crystal  system  functional  assigned motion's contribution to the vibrational band [%]
OH-terminated α-cristobalite SiO₂(101) with 4.9 single Si-OH groups per nm²  band of the bend of OH bonded to Si (mixed with the Si-O stretch of OH bonded to Si; motion of the slab's own bonds; 2 modes per cell) at the reacting site before the step O-H* + HfCp2Me2 → O-Hf(C5H5)2Me* + CH4, 1.6 nm² per periodic cell  r2SCAN+rVV10  62